When the Ca-Mg-Ga compound CaMg5Ga2 (space group #71) is calculated with SevenNet-0 (machine-learned potential) (remark: doubtful: it relaxed to a cell whose proportions differ from the given one's by over 8%), the bulk modulus is 35 GPa.
We ran HSE06 hybrid DFT on the (101) surface of La2Rh2Pd (space group P4/mbm) (5.1 Å film) (remark: doubtful: it includes the strain energy of another functional's geometry) and found that its surface energy is 1.03 J/m2.
We ran HSE06 hybrid DFT on the (010) surface of hafnium zirconium germanide HfZrGe2 (space group #26) (t_film = 5.3 Å) and found that its computed band gap is 0.00 eV.
When TeSe2 (space group C2) is calculated with DFT-LDA, the computed smallest direct gap is 0.983 eV.